First-principles data

compound & space group & theory & result \\
\hline
ZnMnP$_{2}$O$_{7}$ & P2$_{1}$/c, no. 14 & r2SCAN+U & root-mean-square displacement of phosphorus atoms along a at 298 K 0.065 Å; b-axis RMS displacement of P at 298 K 0.068 Å; P c-axis RMS displacement at 298 K 0.070 Å; root-mean-square displacement of oxygen atoms along a at 298 K 0.092 Å; b-axis RMS displacement of O at 298 K 0.090 Å; O c-axis RMS displacement at 298 K 0.101 Å \\
PbFeP$_{2}$O$_{7}$ & P2$_{1}$/c, no. 14 & r2SCAN+U & root-mean-square displacement of phosphorus atoms along a at 298 K 0.078 Å; b-axis RMS displacement of P at 298 K 0.075 Å; P c-axis RMS displacement at 298 K 0.080 Å; root-mean-square displacement of oxygen atoms along a at 298 K 0.105 Å; b-axis RMS displacement of O at 298 K 0.101 Å; O c-axis RMS displacement at 298 K 0.109 Å \\
Cu$_{3}$Mo$_{2}$O$_{8}$(OH)$_{2}$ & P$\bar{1}$, no. 2 & r2SCAN & root-mean-square displacement of copper atoms along a at 298 K 0.101 Å; b-axis RMS displacement of Cu at 298 K 0.095 Å; Cu c-axis RMS displacement at 298 K 0.096 Å; root-mean-square displacement of molybdenum atoms along a at 298 K 0.087 Å; b-axis RMS displacement of Mo at 298 K 0.091 Å; Mo c-axis RMS displacement at 298 K 0.085 Å \\
NiIn2GeO6 & R3 & r2SCAN+U & Ni c-axis RMS displacement at 298 K 0.071 Å; r.m.s. amplitude of thermal vibration of Ni transverse to the c-axis at T = 298 K 0.063 Å; In c-axis RMS displacement at 298 K 0.069 Å; r.m.s. amplitude of thermal vibration of In transverse to the c-axis at T = 298 K 0.060 Å; Ge c-axis RMS displacement at 298 K 0.060 Å; r.m.s. amplitude of thermal vibration of Ge transverse to the c-axis at T = 298 K 0.056 Å \\
Gd2W4O15 & P21/c & r2SCAN & root-mean-square displacement of gadolinium atoms along a at 298 K 0.082 Å; b-axis RMS displacement of Gd at 298 K 0.079 Å; Gd c-axis RMS displacement at 298 K 0.086 Å; root-mean-square displacement of tungsten atoms along a at 298 K 0.087 Å; b-axis RMS displacement of W at 298 K 0.086 Å; W c-axis RMS displacement at 298 K 0.089 Å \\
BiAlTeO$_{6}$ & P$\bar{3}$1c, no. 163 & r2SCAN & Bi c-axis RMS displacement at 298 K 0.073 Å; r.m.s. amplitude of thermal vibration of Bi transverse to the c-axis at T = 298 K 0.077 Å; Al c-axis RMS displacement at 298 K 0.076 Å; r.m.s. amplitude of thermal vibration of Al transverse to the c-axis at T = 298 K 0.061 Å; Te c-axis RMS displacement at 298 K 0.063 Å; r.m.s. amplitude of thermal vibration of Te transverse to the c-axis at T = 298 K 0.052 Å \\
Ba2WO3F4 & Cc & r2SCAN & root-mean-square displacement of oxygen atoms along a at 298 K 0.112 Å; b-axis RMS displacement of O at 298 K 0.107 Å; O c-axis RMS displacement at 298 K 0.107 Å; root-mean-square displacement of fluorine atoms along a at 298 K 0.127 Å; b-axis RMS displacement of F at 298 K 0.116 Å; F c-axis RMS displacement at 298 K 0.121 Å \\
Al2TiCl8 & C2/c & r2SCAN+U+rVV10 & root-mean-square displacement of chlorine atoms along a at 298 K 0.174 Å; b-axis RMS displacement of Cl at 298 K 0.183 Å; Cl c-axis RMS displacement at 298 K 0.156 Å \\